compound  symmetry  case  theory  remark  result
O-site Cl dopant in low-density a-InGaZnO4 (4.75 g/cc)  -  charge +1, as a chloride ion, with Cl bonded to Ga at 2.26 Å, Zn at 2.42 Å  r2SCAN meta-GGA  a learned potential made the glass  highest harmonic LVM wavenumber of the defect in a rigid host 269 cm-1; Bader effective charge of that Cl -0.61 e
the Si adatom on Rh/Si-terminated MnP-type RhSi(010)  -  ideal cut  r2SCAN meta-GGA  not checked against measurements  ν_0 along [100] from the Vineyard formula 2.3 THz; magnitude of the imaginary phonon frequency at the diffusion saddle point, along [100] 3.0 THz
*SiH2OH → *SiHOH + *H on Mo5Si3(110) (Si-terminated)  -  -  harmonic transition-state theory on rev-vdW-DF2  this method missed its lab check on barriers  log10(k_f/s⁻¹) at 200 °C 7.0; log10(k_f/s⁻¹) at 300 °C 8.0; log10(k_f/s⁻¹) at 400 °C 8.8; base-10 logarithm of the per-site reverse rate constant in s⁻¹ at 300 °C and unit coverages 7.3
Sr4In2N  I4_1/amd, #141  r2SCAN-optimized geometry  r²SCAN + spin-orbit coupling  -  areal ballistic conductance for transport normal to the (001) plane 0.0461 ×10¹⁵ S/m²; areal ballistic conductance for transport normal to the (100) plane 0.209 ×10¹⁵ S/m²; areal ballistic conductance for transport normal to the (110) plane 0.215 ×10¹⁵ S/m²; areal ballistic conductance for transport normal to the (101) plane 0.207 ×10¹⁵ S/m²; areal ballistic conductance for transport normal to the (111) plane 0.214 ×10¹⁵ S/m²
non-crystalline In–Ga–Zn oxide with [In]:[Ga]:[Zn] = 1:1:4  -  O atom (bonded to 2 Ga and 1 Zn; 2.77 Å from the defect) at an O vacancy (charge +2; the missing O was bonded to 1 Ga and 3 Zn; nearest metals Zn at 2.2 Å, Zn at 2.4 Å, Ga at 2.4 Å, Zn at 2.6 Å and Ga at 3.1 Å)  HSE06 on r²SCAN geometries  such values missed their lab check; a learned potential made the glass  ¹⁷O C_Q 5.18 MHz
gas-phase dissociative ionization e⁻ + FeCpH(CO) → FeCpH + CO⁺ + 2 e⁻  -  -  PBE0-D3(BJ)//ωB97X-D3(BJ)  not checked against measurements  reaction threshold energy from thermochemistry at 0 K 14.87 eV
a 6-atom Pd cluster on bare AlN(10-10)  -  lowest form found, unreacted with the surface  r²SCAN+rVV10  this method missed its lab check; a larger cell may hold a lower, longer shape  per-atom dissociation energy of the supported cluster into isolated adatoms 0.57 eV; single-atom removal energy, referenced to an isolated adatom on the surface 0.84 eV; mean adsorption energy per atom relative to free atoms (positive = exothermic) 3.62 eV; fragmentation energy, N → 4 + 2 atoms, both fragments adsorbed 1.42 eV; fragmentation energy, N → 3 + 3 atoms, both fragments adsorbed 1.58 eV
aqueous [Zn(CH2N5)(H2O)5]⁺  -  octahedral, singlet, ligand bound by 1 ring N; ligand, in any protonation state: 5-aminotetrazolate  ωB97M-V/SMD//B3LYP-D4 with no outer waters  -  Zn–ligand Wiberg bond order (ring N donor) 0.18; lowest Zn–OH2 Wiberg bond index 0.09; highest WBI among the Zn–H2O bonds 0.12
gaseous TeCl⁺  -  triplet, cation of: tellurium monochloride  PBE0-D3(BJ)//ωB97X-D3(BJ)  the singlet is spin-contaminated, so the true gap is probably about twice this  electronic energy difference (singlet minus triplet) 0.31 eV
non-crystalline In–Ga–Zn oxide with [In]:[Ga]:[Zn] = 5:1:3  -  Ga atom (bonded to 4 O; 3.78 Å from the defect) at an O vacancy holding one H (charge +1; as H on metal; the missing O was bonded to 3 In and 1 Zn; nearest metals Zn at 1.8 Å, In at 2.2 Å, In at 2.3 Å, In at 2.5 Å and In at 3.6 Å)  r2SCAN meta-GGA  such values missed their lab check; a learned potential made the glass  ⁷¹Ga quadrupolar coupling constant C_Q 14.9 MHz; quadrupolar asymmetry parameter η_Q 0.60
In-Zn-O in the amorphous phase (In:Zn at. ratio 1:1)  -  Zn atom (with a share of the trapped electrons; neighbours O at 1.96, 2.07 and 2.09 Å; nearest metal In at 2.61 Å; 3.09 Å from the defect) at interstitial H (charge -1; as a hydroxyl; nearest metals In at 2.7 Å, In at 2.7 Å, In at 2.9 Å, In at 3.1 Å and Zn at 3.1 Å)  r²SCAN ΔSCF  not checked against measurements; a learned potential made the glass; it may ionize in a larger cell; metals trap two of the electrons, and in HSE06 such forms are almost never as stable as charge +1; includes a lasting rearrangement of the glass; without the cell's charged background, about 0.2 eV higher per unit of positive charge  Zn 2p chemical shift in binding energy, referenced to the average of all Zn sites in the defect-free film 0.15 eV
unsupported (100) nanosheet comprising 6 cationic layers of m-Hf0.5Zr0.5O2 (P21/c)  -  ordered in alternate Hf and Zr planes, both in-plane lattice constants strained by -3%, zero adsorbate coverage  HSE06 on r²SCAN+rVV10 geometries  not checked against measurements; the k-mesh can miss a band edge  electron affinity (EA) based on the bulk conduction band edge, averaged over the top and bottom surfaces 2.76 eV